First-principles data

LDA run on Mo4S3Te4Se in Pm finished: formation energy = -0.59 eV per atom